Formula & Case & Method & Remark & Result \\
\hline
V_O+H complex in a-InGaO with In:Ga = 3:1 & mean over 3 sites with 4 In around the site, Fermi level at the conduction band minimum, against ½O2 and ½H2 & hybrid DFT (HSE06) & a learned potential made the glass; not checked against measurements; some of its traps are shallow in r2SCAN, and may ionise in a larger cell & energy required to form the defect in charge state -1 5.07 eV \\
the aqueous equilibrium [Mo(H2O)6]³⁺ + F⁻ ⇌ [MoF(H2O)5]²⁺ + H2O & - & ωB97M-V/SMD//B3LYP-D4 with 12 explicit outer waters & this method missed its lab check; the method's mean absolute error on like measurements is 1.8 log units & log10 of the complex formation constant at 25 °C 4.7; standard molar Gibbs energy of reaction at 25 °C -26.9 kJ mol⁻¹ \\